HCl/Rh(111), clean surface, coverage 1.01 per nm², reacted: split into Cl (on Rh) and H (on Rh), 1 Cl-H bond opened; vdW-DF2 (remark: the same calculation in r2SCAN+rVV10 missed its lab check; other products may be lower); energy of reactive adsorption from the gas phase, negative for exothermic adsorption -1.25 eV
the reaction dmap* → CH3N(CH3)CH2C(CH3)O* + H* on Cu(111), dmap: 1-dimethylamino-2-propoxide; rev-vdW-DF2 (remark: this method missed its lab check); forward barrier E$_{a}$,fwd, referenced to the adsorbed reactant 1.18 eV
interstitially incorporated O$_{2}$ molecule in amorphous indium-zinc oxide (In:Zn molar ratio of 1:1), averaged over sites adjacent to voids, E$_{F}$ at the CBM, relative to O$_{2}$ gas; DFT (r2SCAN) (remark: a learned potential made the glass; not checked against measurements, and a related check on crystals missed; without dispersion); defect formation energy, q = 0 1.03 eV; defect formation energy, q = -1 0.65 eV; defect formation energy, q = -2 0.55 eV
Si(111) with a full monolayer of H, one bound to each top Si atom, C atom (in C9H24HfN3; bonded to 2 H, N and C; one of 3 alike) of the adsorbed product of the step Si-H* + Hf(NEtMe)4 → Si-Hf(NEtMe)3* + HNEtMe, adsorbed at a surface density of 0.87 × 10¹⁴ per cm²; HSE06 ΔSCF on r2SCAN+rVV10 geometries (remark: not checked against measurements; the product may have lower forms); carbon 1s core-electron binding energy shift (ΔCEBE) from C bonded to 2 H, N and C in gaseous tetrakis(ethylmethylamino)hafnium 0.02 eV
amorphous gallium zinc oxide with an atomic Ga:Zn ratio of 5:1, O atom (bonded to 2 Ga and 1 Zn; 3.69 Å from the defect) at an O vacancy (charge 0; the missing O was bonded to 2 Ga and 1 Zn; nearest metals Ga at 1.6 Å, Ga at 1.8 Å, Zn at 2.5 Å, Ga at 3.0 Å and Ga at 3.3 Å); HSE06 on r2SCAN geometries (remark: such values missed their lab check; a learned potential made the glass); ¹⁷O quadrupole coupling constant (C_Q) 5.53 MHz
H transfer to the surface, SiHOC(CF$_{3}$)(CHC(CF$_{3}$)(O))* → SiOC(CF$_{3}$)(CHC(CF$_{3}$)(O))* + H*, on Ir(111); harmonic transition-state theory on RPBE//rev-vdW-DF2; 200 °C forward rate constant, log10(k/s⁻¹) 10.7; 300 °C forward rate constant, log10(k/s⁻¹) 11.2; 400 °C forward rate constant, log10(k/s⁻¹) 11.6; log10 of the site-normalized backward rate constant in s⁻¹ at unit coverages, 300 °C 9.5
freestanding (0001)-oriented α-Al$_{2}$O$_{3}$ (corundum structure, R$\bar{3}$c) film 8 cation layers thick, indices referred to a 4.8 × 4.8 × 13.0 Å cell, 1 × (2 N substituting for 3 O) per 20 Å² surface cell on each side; one-shot HSE06 on r2SCAN+rVV10 orbitals and geometries (remark: not checked against measurements; it may have no barrier to the lower form; only metastable; the k-mesh can miss a band edge); χ (from bulk CBM, face with higher E$_{vac}$) 1.47 eV; bulk-referenced electron affinity (lower-vacuum-level side) 0.26 eV
a 4-atom Rh cluster on α-cristobalite SiO2(101) with 2.4 OSiMe3 and 2.4 OH per nm²; r2SCAN+rVV10 (remark: this method missed its lab check; reactions weren't searched for, so a lower one may exist); energy of the configuration with broken surface bonds relative to the lowest-energy intact one -0.22 eV
polar orthorhombic HfO$_{2}$ in Pca2$_{1}$, hafnium–oxygen divacancy (Va$_{\mathrm{Hf}}$–Va$_{\mathrm{O}}$), charge -1, spin 1/2, on the O site with 3 Hf at a mean 2.10 Å, about C1 symmetry, nucleus: O with 3 Hf at 2.08 to 2.71 Å and 1 O at 2.22 Å, with the most spin; hybrid DFT (HSE06) (remark: this charge is never the stable one; the electron may be partly the host's own); p contribution to the site's PAW-sphere spin magnetisation 0.581 electrons
amorphous organosilica (SiCOH) with a quarter of its siloxane linkages replaced by Si-CH$_{2}$-Si (represented by Si$_{32}$C$_{16}$O$_{48}$H$_{32}$), reaction Si-O + HF → Si-F + H-O of one molecule with one Si-O bond, one site picked for a low-lying TS, d(Si–O) = 1.62 Å, ∠Si–O–Si = 127°, attacked Si bound to 3 O + 1 C, leaving O to 2 Si; transition-state theory on r2SCAN+rVV10 (remark: not checked against measurements; the glass is a bond-switching model; the attacked bond doesn't fully break; no tunnelling or back reaction); log10(A/s⁻¹) at 25 °C (ZPE term included in A) 13.1; log10(k/s⁻¹) at 400 °C, with the molecule already next to the bond 4.8; log₁₀ of the pseudo-first-order rate constant per bond in s⁻¹, in equilibrium with gas at 1 bar and 400 °C 2.3; log10(A/s⁻¹) at 400 °C (ZPE term included in A) 12.4; log10(k/s⁻¹) at 900 °C, with the molecule already next to the bond 7.8; log₁₀ of the pseudo-first-order rate constant per bond in s⁻¹, in equilibrium with gas at 1 bar and 900 °C 3.7
Gd/Ce co-doped Hf$_{0.5}$Zr$_{0.5}$O$_{2}$ (12.5/6.25 cat.%, antipolar o-phase, Pbca) with 3.12% of its O sites vacant for charge balance, zero pressure, one Hf$_{13}$Zr$_{13}$Gd$_{4}$Ce$_{2}$O$_{62}$ SQS; r2SCAN+rVV10 (remark: not checked against measurements; the polar phase is strongly distorted; a more distorted form of the stress-free polar phase is lower; the antipolar phase is strongly distorted); relative energy (polar Pca2_1 phase = 0) -19.0 meV per formula unit
trigonal LiNbO$_{3}$, Cu at an interstitial site; hybrid DFT (HSE06) (remark: a lower state may be missing; the guest may have taken a host atom's site; this method missed its lab check on levels); zero-phonon line energy E$_{ZPL}$ for capture of a hole by the defect with charge +1 3.13 eV; lattice relaxation energy for hole capture by the +1 charge state 1.29 eV; average phonon energy ⟨ħω⟩ for hole trapping at a defect of charge +1 55 meV; classical hole capture barrier (q = +1) 0.65 eV; free-to-bound emission peak (radiative hole capture, initial q = +1) 1.84 eV; FWHM at 300 K of the luminescence from hole capture by a centre of charge +1 0.71 eV